Calculated properties

monoclinic Be4 C1 N8 Si3 (C2, monoclinic) by HSE06+BSE -> n(589 nm) with excitonic effects 2.177
tetragonal Nb-Mn-Pt compound NbMnPt<sub>2</sub> (I4/mmm, tetragonal) by hybrid DFT (HSE06) (remark: not the ground state) -> theoretical VBM–CBM gap 0.0 eV
triclinic F1 P1 S3 Se2 (P1, triclinic) by HSE06+D3(BJ) -> theoretical VBM–CBM gap 1.7 eV
tetragonal Rh-Cu-Al compound Rh<sub>3</sub>CuAl<sub>4</sub> (P4/mmm, tetragonal) by hybrid DFT (HSE06) -> average volume per atom 13 Å³/atom
YCoNiB2 (I-4m2) by r²SCAN+rVV10 -> E<sub>f</sub> -0.5 eV/atom
MgRh2In (Fm-3m) by DFT (r2SCAN) -> density of states N(E) averaged over approximately E<sub>F</sub> ± 0.2 eV 0.318 states/eV per atom, average electron speed at the Fermi level 7.338 10⁵ m/s, G<sub>H</sub> 79.01 GPa, E<sub>VRH</sub> 202.7 GPa, second-order elastic constant C<sub>11</sub> 235.2 GPa, second-order elastic constant C<sub>12</sub> 115.3 GPa
orthorhombic C3 Ge1 Si4 (Pmm2, orthorhombic), at 12 gigapascals by DFT (LDA) -> density of states N(E) averaged over approximately E<sub>F</sub> ± 0.2 eV 0.098 states/eV per atom
tetragonal As1 Br2 Cl1 Sr3 (P4/mmm, tetragonal) by PET-MAD-S 1.6 (machine-learned potential) -> E<sub>f</sub> -2.3 eV/atom
ScPtCuZn (F-43m) by hybrid DFT (HSE06) -> average volume per atom 16 Å³/atom
Ti3Sn (Pmmn) by HISS -> density of states N(E) averaged over approximately E<sub>F</sub> ± 0.2 eV 0.722 states/eV per atom
monoclinic barium strontium magnesium antimonide Ba<sub>2</sub>SrMg<sub>2</sub>Sb<sub>4</sub> (C2/m, monoclinic) by PBEsol+D3(BJ) (remark: doubtful: it includes the strain energy of another functional's geometry) -> E<sub>f</sub> -0.9 eV/atom
rhombohedral F6 Ge4 S1 (R3, rhombohedral), at 1.5 gigapascals by HSE06+D3(BJ) -> theoretical smallest direct gap 4.073 eV
orthorhombic Ru-Ni-Pd-Al compound Ru<sub>4</sub>NiPdAl<sub>4</sub> (Amm2, orthorhombic), ε_[001] = -1.5%, uniaxial by hybrid DFT (HSE06) -> theoretical VBM–CBM gap 0.0 eV
rhombohedral bismuth gallium fluoride BiGaF<sub>6</sub> (R-3, rhombohedral), +0.5% (11-20) biaxial strain by DFT (r2SCAN) -> theoretical smallest direct gap 5.715 eV
monoclinic Fe-Co-Mn-Ni compound Fe<sub>6</sub>Co<sub>4</sub>MnNi (C2/m, monoclinic) by DFT-PBEsol -> average volume per atom 11 Å³/atom
hexagonal Sc-Ga-Al compound ScGaAl (P-6m2, hexagonal) by MS1 -> average volume per atom 18 Å³/atom
trigonal copper indium antimonide Cu<sub>2</sub>InSb<sub>2</sub> (P-3m1, trigonal) by OFR2 -> density of states N(E) averaged over approximately E<sub>F</sub> ± 0.2 eV 0.380 states/eV per atom
HfTiPd2W2 (Imm2) by DFT-PBEsol -> density of states N(E) averaged over approximately E<sub>F</sub> ± 0.2 eV 1.041 states/eV per atom
wurtzite magnesium selenide (P6<sub>3</sub>mc, hexagonal), -1% (0001) biaxial strain by r²SCAN+D3(BJ)-ATM -> average volume per atom 26 Å³/atom
chalcopyrite zinc germanium arsenide, +3.6% (001) biaxial strain by Hartree-Fock -> energy difference ΔE with respect to the unstrained lattice 22.86 meV/atom, direction-averaged in-plane stress σ<sub>ip</sub> (positive for tension) 4.180 GPa
trigonal Ge2 Si3 Sn3 (P3m1, trigonal), at 2 gigapascals by HISS -> average volume per atom 25 Å³/atom
tetragonal V-Ni-Zn compound VNi<sub>2</sub>Zn (P4/mmm, tetragonal) by SCAN+rVV10 -> density of states N(E) averaged over approximately E<sub>F</sub> ± 0.2 eV 0.608 states/eV per atom, average electron speed at the Fermi level 3.896 10⁵ m/s
tetragonal Rh-Zn compound Rh<sub>3</sub>Zn (P4/mmm, tetragonal), in the Cu<sub>3</sub>Zn lattice by DFT (r2SCAN) -> intrinsic resistivity at 300 K 8 μΩ-cm
VAu3 (Pm-3m) by MS1 -> average volume per atom 17 Å³/atom